crystal, functional, largest phonon frequency in the Brillouin zone [cm⁻¹], arithmetic mean of the phonon frequencies [cm⁻¹], Debye temp. (from avg. phonon frequency) [K], widest phononic band gap [cm⁻¹], E_ZPE [meV per atom], specific heat at constant volume at 298 K [J/g·K]
ZrAl3-type MgPd3, r²SCAN, 259, 157, 301, 31, 29.2, 0.275